r2SCAN+rVV10//rev-vdW-DF2 gives the reaction AlH3(N(CH3)3)* → AlH3* + N(CH3)3* on Al/Co-terminated CoAl(110) precovered with 6.6 Cl per nm² (simulation cell of 0.91 nm² in the surface plane) (remark: the same calculation in rev-vdW-DF2 missed its lab check on clean surfaces' barriers; the layer rearranges into a higher form than its reference, and a lower one may exist; no saddle was found on the path; the slab's lower magnetic state isn't used) an energy of the highest point on the proposed path relative to the adsorbed reactant of 1.10 eV.
r2SCAN+rVV10 gives the band of the O-H stretch of hydrogen-bonded OH bonded to two Hf (2 modes per cell) at the reacting site before the step O-H* + MoOCl4 → O-MoOCl3* + HCl on hydroxylated monoclinic HfO2(-111) with terminal and bridging OH densities of 2.3 and 2.3 nm⁻² respectively (lateral cell size 1.3 nm²) (remark: other bonds also changed, which the equation doesn't show) a mean bond distance of the stretching bonds of 0.997 Å, a Cartesian IFC between the bonded atoms in the bond direction of 34.0 eV/Å² and a H-bond contact distance between H and O of 1.73 Å.
CCSD(T) with measured sublimation enthalpies and rev-vdW-DF2's formation energy of the solid predicts that the reaction 3 Cu(P(CH3)3)Cp(g) + 3/2 [Al(CH3)2Cl]2(g) → Cu3Al(s) + Al(CH3)2Cp(g) + AlCl3(g) + 2 CpH(g) + 3 P(CH3)3(g) + 2 C2H4(g) + H2(g) has a 298 K reaction enthalpy of 4.14 eV.
DFT-HSE06 predicts that Hg substituting for Al (HgAl) in aluminium nitride (charge 0, spin 1/2, about C3v symmetry, nucleus: N with 3 Al at 1.83 to 1.87 Å and 1 Hg at 2.16 Å, 3.54 Å from the atom with the most spin, mean of 3 alike) has a ¹⁴N HFC principal value Aii (lowest in magnitude) of -2.32 MHz, an intermediate-magnitude principal value of the ¹⁴N hyperfine tensor of -2.34 MHz, a largest-magnitude principal component of the nitrogen-14 hyperfine interaction of 7.38 MHz and a core contribution to A_iso(¹⁴N) of -3.08 MHz.
RPBE on r2SCAN geometries predicts that In solute atom at an Os lattice site near the I2 SF on (0001) of osmium (P6_3/mmc, no. 194) (remark: not checked against measurements; the reference site may not be converged) has an E_seg at the site nearest the fault plane, negative for binding of -0.949 eV.
RPBE predicts that Co diffusion along the coincidence interface of Cu(111) with C-terminated 3C-SiC(-1-1-1) (surface cell ratio 13:9, misorientation 13.9°, ε1 = -1.4% and ε2 = -1.4% in SiC) (remark: the same calculation in r2SCAN missed its lab check; an idealized interface) has a relative energy of substitutional Co, referenced to the most stable Co state there of 0.00 eV and an energy of the Co–vacancy pair on the Cu lattice sites above the Co ground-state configuration there of 0.44 eV.
DFT-HSE06 gives interstitial N near the interface of Si4O5N2 on Si(001) (1.5 Å into the Si from interface 2, bonded to 3 Si at charge +1, bonded to 2 Si at charge -1) (remark: one site in one model; includes a wider rearrangement of the stack; its rebonding leaves an atom further out short of a bond; the defect moves or rebonds away from this site; this method missed its lab check) a defect level (+1/0) above EV of silicon of 0.64 eV, a (+1/0) charge transition level below the CBM of Si of 0.48 eV, an Et − Ev (+1/0), a-Si4O5N2 of 2.85 eV and an EC − Et (+1/0, a-Si4O5N2) of 3.15 eV.
DFT-PBEsol gives the band of the symmetric N-C stretch of CH3 bonded to N (one mode per cell) at the reacting site after the step Ge-H* + SiMe3(NMe2) → Ge-NMe2* + SiHMe3 on Ge(100)-(2×1), with one H on each dimer atom (1.3 nm² cell) (remark: the product may have lower forms) a mean bond distance of the stretching bonds of 1.448 Å.
r2SCAN+rVV10 + spin-orbit coupling gives Ta_Hf paired with an adjacent V_S in unsupported monolayer 1T-HfS2 (remark: depends on the cell's size; such values missed their lab check) a charge-state transition level (0/-1) referenced to the VBM of 1.82 eV, a charge-state transition level (0/-1) under the CBM of -0.25 eV, a vacuum-referenced (0/-1) charge transition level of -4.82 eV, a charge-state transition level (-1/-2) referenced to the VBM of 2.38 eV, a charge-state transition level (-1/-2) under the CBM of -0.82 eV and a vacuum-referenced (-1/-2) charge transition level of -4.26 eV.
RPBE//rev-vdW-DF2 predicts that adsorbed Si2H6 on the silicon-terminated (110) surface of Mo3Si already bearing 3.0 CO per square nanometer (simulation cell of 1.35 nm² in the surface plane) (remark: the same calculation in rev-vdW-DF2 missed its lab check on clean surfaces; an adsorbate has partly split) has an adsorbate binding energy (negative = attractive) of -0.73 eV and a change in E_ads with respect to the pristine surface (positive = less strongly bound) of 0.09 eV.
PBEsol on HSE06 geometries predicts that Hf on Ge's site next to Si on Ge's site in alpha-quartz GeO2 (P3121) (charge +1, spin 1/2, about C1 symmetry, nucleus: Hf with 4 O at 1.90 to 2.10 Å, part of the defect, 2.1 Å from the atom with the most spin) (remark: HSE06, which gave the structure, may spread the hole too far) has a Voronoi spin population of the atom of -0.012 electrons.
r2SCAN+rVV10 predicts that the reaction Si-O + HCl → Si-Cl + H-O of one molecule with one Si-O bond in amorphous MgSiO3 (at one 1.63 Å bond picked for a low transition state, with the attacked Si bonded to 4 O, and the leaving O to 1 Si and 2 Mg at angles of 113° and 127° to the bond) (remark: this method missed its lab check on reaction energies; a learned potential made the glass; other bonds change too; the search is unsure in glasses with a metal; the molecule falls apart with no barrier; the attacked bond doesn't fully break) has a ΔrE relative to the infinitely separated molecule and glass, negative if exoergic of 0.23 eV.
RPBE//r2SCAN+rVV10 gives the reaction Si2H6(g) → SiH3* + SiH3* (dissociative adsorption; SiH3 goes to the Ga atom and SiH3 to the As atom) at two top atoms that face each other across a trough (bare Ga and bare As) on clean GaAs(110) surface (1.35 nm² slab cell) (remark: not checked against measurements) an adsorption energy prior to reaction, negative for binding of 0.27 eV and a reaction energy relative to the separated reactants of 0.50 eV.
r2SCAN on HSE06 geometries gives a complex of F substituting for O and Li substituting for Ga (FO–LiGa) in beta-gallium sesquioxide (charge +1, spin 1, on the Ga site with 4 O at a mean 1.84 Å and the O site with 3 Ga at a mean 1.91 Å, about Cs symmetry, nucleus: O with 2 Ga at 1.89 to 2.01 Å and 1 Li at 1.93 Å, with the most spin, mean of 2 alike) a ¹⁷O quadrupole coupling constant of -10.7 MHz and a Voronoi spin population of the atom of 0.744 electrons.
binary-encounter-Bethe (BEB) theory on G0W0 levels//ωB97X-D3(BJ) predicts that gaseous Ti(NMe2)(OH) (name: (dimethylamido)(hydroxo)titanium) (remark: not checked against measurements) has a total electron-impact ionization cross section at 50 eV of 14.7 Å², a total electron-impact ionization cross section at 70 eV of 15.6 Å², a total electron-impact ionization cross section at 100 eV of 15.3 Å², a total electron-impact ionization cross section at 200 eV of 12.3 Å², a total electron-impact ionization cross section at 500 eV of 7.35 Å² and a total electron-impact ionization cross section at 1000 eV of 4.49 Å².
RPBE predicts that F diffusion along the coherent interface of W(001) with TiN(001) (surface cell ratio 1:1, misorientation 0°, ε1 = 5.9% and ε2 = 5.9% in TiN) (remark: the same calculation in r2SCAN missed its lab check; an idealized interface; metastable, as the host can rebuild around the defect) has an interstitial F energy relative to the most stable F site there of 0.00 eV.
PBEsol ΔSCF on r2SCAN+rVV10 geometries predicts that a C atom (bonded to 3 H and O) of intact adsorbed Hf(MeCp)2Me(OMe) on (2×2)-O_hcp/Ru(0001) at θ_O = 0.25 (adsorbed at an areal density of 0.57/nm²) (remark: not checked against measurements; at best metastable, as a reacted form is lower) has a core-level C 1s binding-energy shift (relative to C bonded to 3 H and O in gaseous Hf(MeCp)2Me(OMe), after adding the adsorbate-free surface's work function) of -0.95 eV.
DFT-HSE06 predicts that near-interfacial nitrogen vacancy in the HfO2/GaN(0001) system (interface 2: N-polar GaN(000-1) against HfO2, site 6.2 Å into GaN with 4 Ga neighbours) (remark: one site in one model; this method missed its lab check) has an isotropic 69Ga hyperfine parameter at the most spin-polarized atom in charge state +2 of 87.5 MHz.
LAK with a full core hole on r2SCAN geometries predicts that an O atom (neighbours Ga at 1.81 Å (which has 4 O), Zn at 1.98 Å (4 O), In at 2.06 Å (5 O)) in amorphous multicomponent oxide with In, Ga and Zn cations in a mole ratio of 1:2:1 (non-defective cell, melt-quench realization 5, spectrum broadened by 1 eV, photon energies calibrated using the experimental ZnO peak) (remark: such values missed their lab check; a learned potential made the glass) has an O K-edge onset energy (σ = 0.25 Mb) of 531.48 eV, an intensity-weighted mean energy of the O K-edge absorption (528–548 eV) of 538.52 eV, an O K-edge XAS peak position (1st of 3 peaks) of 535.0 eV, an energy of the 2nd of 3 peaks in the O K-edge XANES of 537.4 eV and an O K-edge XANES peak position (peak 3 of 3) of 545.7 eV.
ωB97X-D3(BJ) gives SnCl2I2 + HI → SnClI3 + HCl (gas-phase protonolysis) a Sn-I bond length in the first product (bond formed by the reaction) of 2.61 Å, a first-product Mayer bond order for the newly created Sn–I bond of 1.09, a Hirshfeld charge of Sn in the first product of 0.35 e, a length of the newly formed H–Cl bond in the second product of 1.28 Å and a Mayer bond order of the second product's new hydrogen–chlorine bond of 0.99.
DFT-r2SCAN gives an additional Ni atom in organosilicate glass (SiCOH) with a 25% fraction of CH2 bridging groups (q = 0 e, averaged over the simulation cells) (remark: the glass is a bond-switching model) a Bader net charge qB of Ni at the initial site of the migration path of 0.34 e, a total spin moment at the initial state (IS) of the hop of 0.0 Bohr magnetons, a nearest-neighbour distance of Ni in the initial state of migration of 1.59 Å and a distortion energy of the amorphous matrix in the initial state of migration of 4.15 eV.
r2SCAN+rVV10 predicts that the reaction Si2H6(g) → SiH3* + SiH3* (dissociative adsorption) at the two atoms of one dimer (bare As and bare As) on clean InAs(001) with the β2(2×4) reconstruction (at a top dimer, A_cell = 2.96 nm²) has a Si–As bond distance in the final state (FS) for the shorter of the two new bonds of 2.34 Å and a d(Si–As) in the product (longer of the two new bonds) of 2.37 Å.
r2SCAN with half a core hole predicts that an O atom (neighbours Zn at 1.96 Å (which has 4 O), Zn at 1.97 Å (4 O), Zn at 1.97 Å (4 O), Zn at 2.00 Å (4 O)) in amorphous gallium-zinc oxide (1:5 Ga:Zn) (defect-free quenched model 7 in its rearranged, lower-energy state, convolved with a 1 eV broadening function, energy axis calibrated on the observed ZnO peak) (remark: such values missed their lab check; a learned potential made the glass) has an O K-edge onset energy (σ = 0.25 Mb) of 531.93 eV, an intensity-weighted mean energy of the O K-edge absorption (528–548 eV) of 538.83 eV, an O K-edge XAS peak position (1st of 3 peaks) of 534.4 eV, an energy of the 2nd of 3 peaks in the O K-edge XANES of 537.4 eV and an O K-edge XANES peak position (peak 3 of 3) of 540.5 eV.
ωB97X-D3(BJ) predicts that the transition state of the gas-phase abstraction Co(tmeda)Cl2 + CH3 → Co(CH3N(CH2)CH2CH2N(CH3)CH3)Cl2 + CH4 (triplet path; tmeda: tetramethylethylenediamine) (remark: spin-contaminated) has a magnitude of the imaginary vibrational frequency of 1850 1/cm, a Hirshfeld charge of the first reactant fragment of 0.00 e and an excess of spin-up over spin-down electrons on the first reactant's atoms of 2.49.
DD-PBE0 on HSE06 geometries predicts that a complex of Cd substituting for Ga and Mn substituting for Ga (CdGa–MnGa) in gallium mononitride (charge 0, spin 3/2, about Cs symmetry, nucleus: Mn with 4 N at 1.79 to 1.94 Å, part of the defect and with the most spin) (remark: transition-metal guests' couplings missed their lab check; the orbital term is left out, and may be large) has an isotropic part of the manganese-55 hyperfine interaction of -88.7 MHz and a dipolar part T of the ⁵⁵Mn hyperfine interaction (A∥ = a_iso + 2T) of -42.6 MHz.
DFT-PBEsol predicts that α-In2Se3-type monolayer In2S2Se (S-In-S-In-Se, bottom to top) (E(AbCaB) − E(polar, fourfold metal below), AbCaB with sixfold metals and centred middle anion on its own relaxed lattice) (remark: not checked against measurements) has a ΔE_tot w.r.t. the polar polymorph of 41.70 meV per 5-atom cell.
ωB97X-D3(BJ) predicts that the gas-phase protolysis Cu(hfac)(cod) + HCl → Cu(cod)Cl + Hhfac (Hhfac: hexafluoroacetylacetone (enol), cod: 1,5-cyclooctadiene, hfac: hexafluoroacetylacetonate) has a Cu–O interatomic distance for the bond that reacts in the first reactant of 1.99 Å, a Mayer bond index for the Cu-O bond that reacts in the first reactant of 0.80, a Hirshfeld partial charge on the Cu atom of the first reactant of 0.42 e, a r(H-Cl) for the reacting bond of reactant 2 of 1.28 Å and a Mayer bond order (MBO) of the reactive H–Cl bond in the second reactant of 0.99.
optB86b-vdW on r2SCAN geometries predicts that Ni substituting for N (NiN) in Ta4N5 (tantalum nitride) (I4/m, no. 87) (most favorable crystallographically distinct site) (remark: not checked against measurements) has a Ni impurity formation energy, referenced to bulk Ni and N2 of 3.12 eV.
ωB97M-V//ωB97X-D3(BJ) gives the reactant complex of the gas-phase silylation Cu(iPr-amd) + SiH2Cl2 → Cu(SiHCl2) + HiPr-amd (singlet; HiPr-amd: N,N'-diisopropylacetamidine, iPr-amd: N,N'-diisopropylacetamidinate) (remark: not checked against measurements) a ΔH(298 K) relative to separated reactants of -85.4 kJ/mol.
DFT-r2SCAN predicts that In on Hf's site near the interface of amorphous HfO2 on amorphous InGa3Zn2O8 (0.4 Å into the amorphous HfO2 from interface 1, at a site bonded to 6 O) (remark: one site in one model; involves a charge at which the stack's own anions bond to each other; not converged with the cell's size; the same calculation in HSE06 missed its lab check) has an Et − Ev (+1/-1), a-InGa3Zn2O8 of 0.85 eV.
r2SCAN+rVV10//rev-vdW-DF2 gives adsorbed NH3 + adsorbed F → adsorbed NH2 + adsorbed HF on Si-terminated Mo5Si3(110) (remark: not checked against measurements) an energy of reaction with all species adsorbed separately of 0.75 eV.
r2SCAN molecular dynamics predicts that the recoil ejection of Cu from the surface of clean Cu(100) + 7.9 Cl/nm² (kick along the outward normal to the Cu atom, which has 8 Cu-Cu and 2 Cu-Cl bonds to the surface and lies 1.66 Å below the highest atom, 1.01 nm² cell at 0 K, one trajectory after a recoil of 6.237 eV, the departing fragment being the kicked atoms with any ligands that hung on them, less any that have broken away) has a restoring force acting on the outgoing fragment, t = 13.53 fs of 2.20 eV/Å, a restoring force acting on the outgoing fragment, t = 24.96 fs of 2.28 eV/Å, a restoring force acting on the outgoing fragment, t = 40.33 fs of 0.53 eV/Å, a restoring force acting on the outgoing fragment, t = 53.88 fs of 0.74 eV/Å, a restoring force acting on the outgoing fragment, t = 70.95 fs of 1.12 eV/Å and a restoring force acting on the outgoing fragment, t = 89.69 fs of 1.39 eV/Å.